{"formula": "Au7In2Ga2", "sg": "C2/m, monoclinic", "xc": "r2SCAN", "ε″ (interband, 0.5 eV)": 124, "ε″ (interband, 0.75 eV)": 90, "ε″ (interband, 1 eV)": 57, "ε″ (interband, 1.25 eV)": 42, "ε″ (interband, 1.5 eV)": 29, "ε″ (interband, 2 eV)": 19}
{"formula": "Ta4RuC2", "sg": "Cmcm, orthorhombic", "xc": "r2SCAN", "ε″ (interband, 3 eV)": 17, "ε″ (interband, 5 eV)": 14}